Calculated properties

GaSnF₇ (C222₁) was studied in r²SCAN+U+rVV10, where its cell volume per atom equals 12 Å3/atom.
Ca₃NbO₆ (R3̄) was studied in r2SCAN, where its cell volume per atom equals 14 Å3/atom.
Within HSE06, CsVWO₆ (Ima2) is found to have a cell volume per atom of 15 Å3/atom.
Within r²SCAN+rVV10, MnHf₃Te₄ (P3̄m1) (non-spin-polarized) is found to have a cell volume per atom of 27 Å3/atom.